[r2SCAN meta-GGA] Ba2RhTaO6 (Fm-3m) (remark: without LO-TO splitting): highest phonon wavenumber at q = 0 (without LO–TO splitting) = 805 cm^-1
[r2SCAN meta-GGA] Ti4GeSi7 (P4mm): volume = 14.3 Å³/atom